* atomic H adsorbed on Si-terminated C54-TiSi2(111) precovered with 3.7 N(CH3)2 per nm², 1.36 nm² cell: rev-vdW-DF2 shortest H–Si bond length between adsorbate and surface 1.60 Å, shortest H–Ti bond length between adsorbate and surface 1.91 Å
* product complex of the gas-phase protolysis NiCp2 + CH3OH → Ni(CH3O)Cp + CpH, triplet: r2SCAN-D4//ωB97X-D3(BJ) (remark: not checked against measurements) enthalpy relative to the separated reactants at 298 K 53.9 kJ/mol
* a parallel bilayer of MoSe2 in AbA BcB stacking, under a vertical pressure of 0.5 GPa, sites lettered from the bottom, anions in capitals: HSE06 on r2SCAN+rVV10 geometries (remark: not checked against measurements) VB edge position at Γ relative to E_vac on the upper side -5.563 eV, wavefunction weight on layer 1 from the bottom at the valence band edge Ev 47 %, wavefunction weight on layer 2 from the bottom at the valence band edge Ev 53 %, conduction band minimum at K relative to the top vacuum level -3.866 eV, fraction of the CBM state localized on layer 1 from the bottom 100 %, fraction of the CBM state localized on layer 2 from the bottom 0.00 %
* amorphous phase of InGaZnO4 (270 K/ps quench), mean spectrum of 8 random O atoms, defect-free, quenched sample 4, 1 eV broadening, energy scale calibrated to ZnO's measured peak: r2SCAN with half a core hole (remark: not checked against measurements; a learned potential made the glass) oxygen K-edge photoabsorption cross section at peak 1 of 2 0.91 Mb, O K-edge XAS intensity at the top of peak 2 of 2 (as a cross section) 0.92 Mb
* crystalline GeI4, molecular crystal, space group Pa-3, 8 formula units per primitive cell, hypothetical packing copied from the Si analogue: r2SCAN-D4//rev-vdW-DF2 (remark: the same calculation in rev-vdW-DF2 missed its lab check on differences between like compounds; melting and decomposition are ignored; the crystal's vibrations may need more k-points) log10 of the vapor pressure in Pa at 25 °C 2.4, log10 of the vapor pressure in Pa at 75 °C 3.9, log10 of the vapor pressure in Pa at 125 °C 5.1, log10 of the vapor pressure in Pa at 175 °C 6.0, sublimation point at 1 Torr 292 K
* 3-layer MoS2 structure ordered AbA, CaC, AcA from bottom to top, sites lettered from the bottom, anions in capitals: HSE06 on r2SCAN+rVV10 geometries (remark: not checked against measurements) avg. ESP at layer 2 atoms minus avg. ESP at layer 1 atoms (bottom-up numbering) 55.9 mV, avg. ESP at layer 3 atoms minus avg. ESP at layer 2 atoms (bottom-up numbering) -6.4 mV
* 4-cation-layer rutile (P42/mnm) TiO2(110) slab in vacuum, 2×1 cell, with 1 NH3 taken up on each face per 38 Å² cell: one-shot HSE06 on r2SCAN+rVV10 orbitals and geometries (remark: not checked against measurements; sensitive to the arrangement of H; the k-mesh can miss a band edge) ionisation energy I (mean of top and bottom faces) 6.51 eV
* iridium (space group Fm-3m, no. 225), vacancy-assisted Hf migration, on Ir's site, paired with a vacancy of Ir: r²SCAN QTAIM charge of Hf in the ground-state configuration 1.88 e, magnetic moment of Hf in the lowest-energy state 0.0 μB, relaxation volume in the lowest-energy state -0.4 Å³, nearest hafnium-iridium separation in the lowest-energy state 2.69 Å
* α-cristobalite SiO2(101) with a single-silanol density of 4.9 nm⁻², gain peak (mostly the O-H stretch of weakly hydrogen-bonded OH bonded to Si) in the infrared difference spectrum (after less before, reacting groups only, field normal to the surface, 20 cm-1 line width) of the step O-H* + GaMe3 → O-GaMe2* + CH4, 1.6 nm² cell: r2SCAN+rVV10 (remark: not checked against measurements; the product may have lower forms) IR intensity gained per cell (single-line equivalent at equal height) 11 km/mol
* vacant Zr site on the Al–Zr-terminated (111) surface of Zr3Al in the cubic L12 phase, ideal cut: RPBE (remark: the same calculation in r2SCAN missed its lab check on pure metals' adatoms) migration energy 0.82 eV, diffusion activation energy Q = E_f + Em, stoichiometric crystal at 300 °C 1.62 eV
* niobium tin carbide MAX phase, r2SCAN structure: r2SCAN + Boltzmann transport with a constant mean free path (remark: this method missed its lab check; a component's sign depends on the scattering that is assumed) ordinary low-field Hall coefficient RH for B ∥ a at 295 K (negative for electrons) -3.45 ×10⁻¹⁰ m³/C, ordinary weak-field Hall coefficient at 295 K with the field along the c axis (negative for electron-like carriers) 0.793 ×10⁻¹⁰ m³/C, low-field ordinary Hall constant at 295 K, averaged over field directions (positive if hole-like) -2.04 ×10⁻¹⁰ m³/C
* vanadium on Zr's site in free-standing monolayer 1T-ZrS2: dielectric-dependent range-separated hybrid r2SCAN (remark: such values missed their lab check) (+2/0) CTL above the VBM 0.53 eV, (+2/0) CTL below the CBM 2.32 eV, (+2/0) charge transition level relative to the vacuum level -6.97 eV